{"compound": "iron diantimonide", "space_group": "Pnnm", "system": "(0 1 0) slab, 12.9 Å film", "method": "PBEsol", "remark": "doubtful", "magnetic moment per atom [Bohr magnetons per atom]": 0.17}
{"compound": "Sr2IrGaO6", "space_group": "C2/m", "method": "LDA", "magnetic moment per atom [Bohr magnetons per atom]": 0.04}
{"compound": "U2Ni2Sn", "space_group": "P4/mbm", "system": "(1 0 0) slab, 6.7 Å film", "method": "HSE06", "magnetic moment per atom [Bohr magnetons per atom]": 0.42}
{"compound": "BaVSn2F8", "space_group": "P-1", "system": "(0 1 0) slab, 16.5 Å film", "method": "r2SCAN", "magnetic moment per atom [Bohr magnetons per atom]": 0.25}
{"compound": "lacunar spinel V4GaSe8", "space_group": "F-43m", "system": "(001) surface, 5.0 Å film", "method": "r2SCAN", "remark": "doubtful", "magnetic moment per atom [Bohr magnetons per atom]": 0.53}
{"compound": "EuAl2Ge2", "space_group": "P-3m1", "system": "(11-20) surface, 4.2 Å film", "method": "HSE12", "magnetic moment per atom [Bohr magnetons per atom]": 1.40}
{"compound": "BaFe2Ga5", "space_group": "C2/m", "method": "HSE06", "magnetic moment per atom [Bohr magnetons per atom]": 0.69}
{"compound": "Fe2AgS3", "space_group": "P21/c", "system": "(010) surface, 9.2 Å film", "method": "HSE06", "magnetic moment per atom [Bohr magnetons per atom]": 1.06}
{"compound": "Zr2VTe6", "space_group": "C2/m", "system": "isolated sheet, 1 layer", "method": "rVV10", "magnetic moment per atom [Bohr magnetons per atom]": 0.18}
{"compound": "SrFeCoSi2", "space_group": "I-4m2", "system": "(100) surface, 9.9 Å film", "method": "PBEsol", "magnetic moment per atom [Bohr magnetons per atom]": 0.16}
{"compound": "NbVW2O10", "space_group": "C2", "method": "PBEsol", "magnetic moment per atom [Bohr magnetons per atom]": 0.14}
{"compound": "Co3Pt5", "space_group": "P4/mmm", "method": "HSEsol", "remark": "doubtful: the cells may be in different spin or electronic states, so their differences needn't come from the stated change", "magnetic moment per atom [Bohr magnetons per atom]": 0.99}